a Ga dangling bond (backed by two As and one O) near the interface of Al2O3 on cation-terminated In0.5Ga0.5As(001), 0.5 Å into the In0.5Ga0.5As from interface 2, the lower cation-terminated (001) face of In0.5Ga0.5As against Al2O3, total charge 0, reaction: Ga-H + H2O → Ga-OH + H2
functional: r2SCAN
remark: one path at one site in one model; an end point may not be fully relaxed; more than one step, with one saddle converged; not checked against measurements
energy of the transition state relative to the neutral passivated site alone and H2O in the gas: 0.25 eV